First-principles data

formula & symmetry & case & theory & remark & γ_surf [J/m²] \\
\hline
SrSc₄Zn₅(110) & P4/mmm & 7.2 Å thin film & SevenNet-0 (machine-learned potential) & - & 0.83 \\
AuAlS₂(010) & P2/c & 14.1 Å thin film & r²SCAN & - & 0.30 \\
La₄YIn₅(101) & P4/mmm & 11.2 Å thin film & rev-vdW-DF2 & doubtful: it includes the strain energy of another functional's geometry & 1.21 \\
Mn₃Fe₄(112̄0) & R3m & 6.1 Å thin film & r²SCAN & not the ground state & 1.89 \\
scheelite-type dysprosium vanadate(001) & - & 8.3 Å thin film & PET-OMat-S (machine-learned potential) & - & 0.64 \\
Fe4Co4PtNi & Amm2 & (010) surface, 5.4 Å film & GGA-PBEsol & - & 2.76 \\
ZrRh₅Al₄(110) & P4/mmm & 8.4 Å thin film & SevenNet-0 (machine-learned potential) & - & 1.64 \\
AuCu₂Zn(110) & Pmm2 & 6.5 Å thin film & r²SCAN & - & 1.14 \\
IrRh₃(110) & Pmmm & 8.8 Å thin film & SOGGA & doubtful: it includes the strain energy of another functional's geometry & 2.67 \\
Pd₃AuCu(001) & C2/c & 6.7 Å thin film & BLYP & doubtful: it includes the strain energy of another functional's geometry & 0.85 \\
K3OBr & P4/mbm & (101) surface, 10.6 Å film & SCAN+rVV10 & doubtful: it includes the strain energy of another functional's geometry & 0.41 \\
Sc₄Ru₂PdGa(112̄0) & R3̄m & 11.4 Å thin film & GGA-PBEsol & - & 1.64 \\